## zinc-blende GaP [F-43m], Pd on Ga's site, net spin 2 μB at charge +1 and 3 μB at charge 0
DD-r2SCAN results
remark: the spin is unsure; from an extrapolated curve; such barriers missed their lab check, and real ones can be far lower
classical capture barrier from the configuration-coordinate curves (hole capture at charge 0): 0.04 eV

## hydroxylated (0001) surface of hexagonal La2O3 with 10.0 OH groups per square nanometer, band of the Hf-Cl stretch of Cl bonded to Hf (one mode per cell) at the reacting site after the step O-H* + O-HfCl3* → (O)2HfCl2* + HCl (earlier: HfCl4 binds at O-H and loses Cl as HCl), A_cell = 1.2 nm²
DFT-PBEsol results
remark: not checked against measurements; one of several forms of this termination; the product may have lower forms; less sure, as it couples to atoms that were held; rough, from few k-points
infrared intensity (per cell, summed over both in-plane directions): 100 km/mol

## an extra Ir atom in amorphous TiSi2O6, charge +1, mean over cells
PBEsol on r2SCAN geometries results
remark: not checked against measurements; a learned potential made the glass; a lower path may be missing
barrier to migrate 10 Å from its lowest site: 2.35 eV

## Mo2C [Pbcn, orthorhombic], point defect Ga_i
RPBE on r2SCAN geometries results
remark: not checked against measurements
solution energy (against bulk Ga): 4.63 eV

## adsorbate-free amorphous InGaZnO4, recoil ejection of O from the surface, O atom 0.38 Å below the topmost atom, with 2 O-Ga bonds to the surface, recoil along the outward surface normal, 1.16 nm² cell, 0 K
r2SCAN molecular dynamics results
remark: not checked against measurements; a learned potential made the glass
threshold recoil energy: 7.05 eV
ratio of the threshold recoil energy to the frozen-atom removal energy: 1.13

## reaction Si2H6* → SiH3SiH2* + H* on Si-terminated MnP-type RhSi(011) (axes b < a < c) precovered with 4.4 CH2CHCH2 per nm², lateral cell area: 1.58 nm²
harmonic transition-state theory on RPBE//rev-vdW-DF2 results
remark: the barrier may be too high, as the path starts above the reactants' lowest state; the layer rearranges into a higher form than its reference, and a lower one may exist; the saddle is mainly another motion than the bond's breaking
log10 of the reaction probability per collision from the gas (300 °C, if the layer doesn't block it): -26.1

## ZrN [Fm-3m, cubic], point defect Cr_Zr
optB86b-vdW on r2SCAN geometries results
remark: not checked against measurements
solution energy (against bulk Cr and bulk Zr): 3.48 eV

## hydroxylated cubic bixbyite In2O3(111) with 3.4 bridging OH groups per nm², reaction O-SnCl3* + H2O → O-SnCl2(OH)* + HCl (co-reactant's ligand exchange; following O-H* + SnCl4 → O-SnCl3* + HCl; the grafted Sn is bonded to one O and one OH of the surface), lateral cell area of 1.78 nm²
ωB97M-V//r2SCAN+rVV10 results
remark: not checked against measurements
adsorption energy before reaction (negative if bound): -1.06 eV
reaction energy (from the separated reactants to the separated products): 0.56 eV
reaction energy (from the separated reactants to the adsorbed products, before desorption): 0.20 eV
desorption energy of the gaseous product: 0.36 eV

## diamond cubic Si [Fd-3m, cubic], point defect N_i, charge state +1
HSE06 (partly with r2SCAN force constants) + T-matrix results
remark: not checked against measurements; from a small supercell, whose images affect the defect strongly
lowest resonant phonon-scattering frequency (sharp or broad, from the scattering phase shifts): 2.4 THz

## rock-salt SrO with 1 Mg for Sr in 16 formula units, stress-free
HSE06 on r2SCAN+rVV10 geometries results
remark: not checked against measurements
energy relative to 0.937 rock-salt SrO + 0.063 rock-salt MgO: 96.0 meV per formula unit

## (101)-oriented alpha-cristobalite SiO2 with a silanol number of 4.9 OH/nm2 (all single silanols), reaction O-H* + Ti(C5Me5)(OMe)3 → O-Ti(OMe)3* + C5Me5H (first ligand exchange), lateral cell size 1.63 nm²
RPBE//r2SCAN+rVV10 results
remark: r2SCAN+rVV10 missed its lab check on barriers
activation barrier (from the adsorbed state): 1.63 eV
transition-state energy (relative to the separated reactants): 1.64 eV
reverse barrier (from the adsorbed products): 0.75 eV

## theta-Al2O3, point defect Mg_Al, Al site, CN = 6 (O), d_avg = 1.93 Å, M = 1 μB (q = 0), 0 μB (q = -1)
DFT (r2SCAN) results
remark: depends on the cell's size; this method missed its lab check
transition level above valence band (0/-1): 0.24 eV
transition level below conduction band (0/-1): 5.33 eV
experimental value: Al2O3 (phase not stated): defect level above the valence band 0.7 eV (for Mg, acceptor on Al site, hole release energy); Al2O3 (sapphire, R-3c): defect level above the valence band 0.7 eV (single crystal, for Mg, 220 to 300 K, acceptor, thermal energy to free trapped hole, compensated crystals after UV excitation, thermal recombination kinetics)

## ZrO2(001) (monoclinic, hydroxylated, 7.5 bridging OH/nm²), band of the O-H stretch of OH bonded to two Zr (one mode per cell) at the reacting site after the step O-H* + HfCl4 → O-HfCl3* + HCl, A_cell = 1.1 nm²
rev-vdW-DF2 results
remark: not checked against measurements; the product may have lower forms
infrared intensity (per cell, field normal to the surface): 22 km/mol

## vacant N site near the boundary between SiO2 and GaN(1-100), 3.3 Å into the GaN from interface 1, site bonded to 4 Ga
hybrid DFT (HSE06) results
remark: one site in one model; this method missed its lab check
transition level above valence band of GaN (+3/+1): 0.58 eV
transition level below conduction band of GaN (+3/+1): 2.63 eV
transition level above valence band of amorphous SiO2 (+3/+1): 1.47 eV
transition level below conduction band of amorphous SiO2 (+3/+1): 6.00 eV
transition level above valence band of GaN (+1/0): 3.03 eV
transition level below conduction band of GaN (+1/0): 0.18 eV

## gas-phase protolysis MoCp2Cl2 + N2H4 → Mo(NH2NH)Cp2Cl + HCl
r2SCAN-D4//ωB97X-D3(BJ) results
remark: the same calculation in ωB97M-V missed its lab check on activation energies
transition-state enthalpy at 298 K (relative to the separated reactants, singlet path, step 2 of 2): 31.0 kJ/mol

## MgAl2O4 spinel [Fd-3m], interstitial Ni
hybrid DFT (HSE06) results
remark: a lower state may be missing; less sure for a partly filled d or f shell; a charge may not be stable; the host's gap may be too narrow; this method missed its lab check
transition level above valence band (0/-2): 7.09 eV
transition level below conduction band (0/-2): 0.09 eV

## amorphous HfO2 with 6.7 OH per nm², then modified (OH replaced by F: 3.3 per nm²), recoil ejection of F from the surface, kick along the outward normal to the F atom, which has 2 F-Hf bonds to the surface and lies 1.93 Å below the highest atom, 1.19 nm² cell at 0 K
r2SCAN+rVV10 on r2SCAN geometries results
remark: not checked against measurements; a learned potential made the glass
frozen-atom removal energy (to take neutral F far away with every atom frozen): 7.70 eV

## reaction Rh(acac)(cod)* → Rh(acac)* + cod* on Rh(111) precovered with 7.6 O per nm², 1.57 nm² cell, acac: acetylacetonate, cod: 1,5-cyclooctadiene
harmonic transition-state theory on r2SCAN+rVV10//rev-vdW-DF2 results
remark: the same calculation in rev-vdW-DF2 missed its lab check on clean surfaces' barriers; the layer rearranges into a higher form than its reference, and a lower one may exist; the layer has a lower arrangement that the search missed; the search may have missed a lower arrangement of the layer; only an estimate, as no saddle converged; the slab's lower magnetic state isn't used; may be too fast, as any rise to the separated fragments isn't counted
log10 of the forward rate constant in s⁻¹ (200 °C): -2.9
log10 of the forward rate constant in s⁻¹ (300 °C): 0.0
log10 of the forward rate constant in s⁻¹ (400 °C): 2.1

## Pt_Ru in a-Ru46W28N26, site-averaged
DFT (r2SCAN) results
remark: not checked against measurements; a learned potential made the glass; only 1 site gave a value; sites were chosen for an easy hop of the host's atom
binding energy to a neighbouring Ru vacancy (positive if they attract): 0.12 eV

## rutile TiO2 [P42/mnm], Ni on Ti's site, net spin 0 μB at charge 0 and 1 μB at charge -1
hybrid DFT (HSE06) results
remark: the same atoms are lower as another defect; the spin is unsure; depends on the cell's size
mass-weighted displacement ΔQ between the charge states (0/-1): 2.99 amu^½ Å
largest displacement of an atom between the charge states (0/-1): 0.16 Å

## gas-phase oxidative addition Rh(EtCp) + H2S → RhH(EtCp)(SH)
PBE0-D3(BJ)//ωB97X-D3(BJ) results
remark: the same calculation in ωB97M-V missed its lab check on activation energies
transition-state enthalpy at 298 K (relative to the separated reactants, triplet path, step 1 of 2): -100.6 kJ/mol

## PbSe(100) [Fm-3m, cubic], 15.4 Å thick slab, relaxed (1×1) surface cell, cleaved between planes 3.09 Å apart, both surfaces terminated by Pb and Se
DFT (r2SCAN) results
remark: may be a surface state
depth of the highest filled level below the vacuum level: 4.66 eV

## Zn substituting for Cu at the Σ5 (310)[001] symmetric tilt grain boundary in θ-CuAl2, 2.2 solute atoms per nm²
PBEsol + Landauer transport results
remark: the same calculation in r2SCAN missed its lab check on pure metals' clean boundaries; may include another fault beside the boundary; the solute hardly binds there; the solute's site lies off the boundary plane; may not be converged
specific resistance added to the clean boundary's: 0.039 fΩ m²
specific resistance: 0.486 fΩ m²
mean electron reflection probability: 31.7 %
Landauer conductance per area: 0.6528 ×10¹⁵ S/m²

## tetragonal SrTiO3, point defect Os_Ti, total spin moment of 2 μB in the +2 charge state and 3 μB in the +1 charge state
DD-r2SCAN results
remark: depends on the cell's size; may include a distortion of the host itself
mass-weighted displacement ΔQ between the charge states (+2/+1): 1.47 amu^½ Å
largest displacement of an atom between the charge states (+2/+1): 0.07 Å